orthorhombic Li₄SiGeTe₆ [Pmm2] (2 + 2 superlattice) was studied in r2SCAN, where its theoretical Eg equals 0.24 eV. Within r2SCAN, orthorhombic AlAuPt [Cmmm] (1 + 1 superlattice) is found to have a volumetric mass density of 14.90 g/cc, a mean distance to the closest neighbouring atom of 2.600 angstrom, a length of lattice vector a of 4.208 angstrom, a unit-cell parameter b of 10.61 angstrom, a lattice parameter c of 4.186 angstrom and an average distance between Au and its 14 nearest neighbours of 2.956 angstrom. Within PBEsol, monoclinic Cu₂GeS₃ [Cc] is found to have a median energy of optical excitations of 2.390 eV. Within PBEsol, VZnAlGa [Pmm2] (4 + 4 superlattice) is found to have an atomic volume of 14.1 Å³/atom. orthorhombic Sn₂Pd₅Ag₅ [Pmmm] (1 + 1 superlattice) was studied in rMS-RPBEl, where its electronic density of states near the Fermi level (within about 0.4 eV) equals 0.326 states/eV per atom. cubic Co₂NbMg [Fm3̄m] was studied in MACE-MPA-0 (machine-learned potential), where its polycrystalline longitudinal sound velocity equals 6.039 km/s, its vt (polycrystal) equals 3.212 km/s and its elastic Debye temperature θD equals 444.4 K. orthorhombic Cu₅Ti [Cmmm] was studied in r²SCAN+rVV10, where its electronic density of states near the Fermi level (within about 0.4 eV) equals 0.677 states/eV per atom. Within LDA, tetragonal Cd₅Cu [P4/mmm] is found to have an electronic density of states near the Fermi level (within about 0.4 eV) of 0.357 states/eV per atom. tetragonal Ni₂HfSi₂ [I4/mmm] was studied in MACE-MPA-0 (machine-learned potential), where its atomic volume equals 13.6 Å³/atom. Within PBEsol+SOC, monoclinic SnCo₂Ca₂Si [P2₁/m] (2 + 2 superlattice) is found to have an electronic density of states near the Fermi level (within about 0.4 eV) of 0.776 states/eV per atom. hexagonal MoNiAs₂ [P6₃/mmc] was studied in r2SCAN, where its atomic volume equals 15.2 Å³/atom. Within WC, cubic GaCo₂Nb [Fm3̄m] is found to have an E_f of -0.36 eV per atom. Within r2SCAN, monoclinic Gd₂RbKSe₂S₂ [Pm] (2 + 2 superlattice) (remark: doubtful: it includes the strain energy of another functional's geometry) is found to have an E_f of -2.05 eV per atom. Within PBEsol, rhombohedral PbLiNaGeBr₆ [R3] (remark: doubtful) is found to have an average electron effective mass of 0.64 m0. tetragonal CoFeSc₄ [I422] was studied in PBEsol, where its E_f equals -0.18 eV per atom. hexagonal Ni₂B [P6₃/mmc] was studied in LDA, where its theoretical Eg equals 0.00 eV. When Ni2B (I4/mcm) is measured, the band gap is 0 eV (metallic, no gap). monoclinic SnAgCuMgTe₄ [P2] (2 + 2 superlattice) was studied in PET-MAD-S 1.6 (machine-learned potential), where its atomic volume equals 31.8 Å³/atom. Within PET-OMAD-S (machine-learned potential), cubic Nb₃S [Pm3̄n] is found to have an E_f of -0.24 eV per atom. orthorhombic FeZnNa₂F₆ [Amm2] (2 + 2 superlattice) was studied in r²SCAN-L, where its net spin moment equals 0.40 Bohr magnetons per atom. Within HSE06, orthorhombic GaAu₃La₄ [Pmm2] is found to have an E_f of -0.77 eV per atom. ScAlSb2 [P63mc] was studied in PBEsol, where its atomic volume equals 27.4 Å³/atom. Within r²SCAN0, ceria (CeO2) [Fm-3m] is found to have a theoretical Eg of 4.67 eV. Measurements on it find a band gap of 3.19 eV. Within PET-MAD-S 1.6+D3(BJ) (machine-learned potential), triclinic Sn₂Mg₂SbPAs₂ [P1] (2 + 2 superlattice) is found to have an atomic volume of 28.2 Å³/atom. rhombohedral Cu₃KCsRbP₂ [R3̄m] (2 + 2 superlattice) was studied in PBEsol (remark: doubtful), where its static dielectric constant ε0 equals 12.7. orthorhombic RhLaSr [Cmcm] was studied in r2SCAN, where its theoretical Eg equals 0.00 eV. Within LDA, rhombohedral Ti₂CdC [R3̄m] is found to have an electronic density of states near the Fermi level (within about 0.4 eV) of 0.559 states/eV per atom. monoclinic AlMgGa₂Zn₄ [C2/m] (1 + 1 superlattice) was studied in HSE06, where its electronic density of states near the Fermi level (within about 0.4 eV) equals 0.261 states/eV per atom. Ti2Pd2SiGe [P21/m] (2 + 2 superlattice) was studied in r2SCAN (remark: doubtful: the average over energy may be far from the value at the Fermi level itself, and can even change the other way), where its electronic density of states near the Fermi level (within about 0.4 eV) equals 0.409 states/eV per atom. orthorhombic SnPb₃S₄ [Pmm2] was studied in r2SCAN, where its atomic volume equals 26.5 Å³/atom. SnZnTeSe [P3m1] was studied in rev-vdW-DF2, where its atomic volume equals 30.8 Å³/atom. Within LDA+SOC, tetragonal Al₂Co₂Ru₂NbTa [P4̄m2] (1 + 1 superlattice) is found to have a net spin moment of 0.18 Bohr magnetons per atom. monoclinic SnCu₂MgSe₂S₂ [P2] (1 + 1 superlattice) was studied in SCAN+rVV10, where its electronic density of states near the Fermi level (within about 0.4 eV) equals 0.178 states/eV per atom.